1. monoclinic Ca3Si2O6(OH)2·2H2O [Cc]: r2SCAN meta-GGA formation energy -2.35 eV per atom [measured: Ca3Si2O7(H2O)3 (phase not stated): formation enthalpy -4782.3 kJ/mol, or -2.3602 eV/atom (298 K)]